gaseous GeCl(NMe2)⁺, doublet, cation of: chloro(dimethylamido)germanium
functional: ωB97X-D3(BJ)
ZPVE: 2.226 eV

gaseous MoOBr3, name: tribromooxomolybdenum
functional: ωB97X-D3(BJ)
ZPVE: 0.163 eV
lowest harmonic vibrational frequency: 25 cm^-1
highest ν_harm: 1116 cm^-1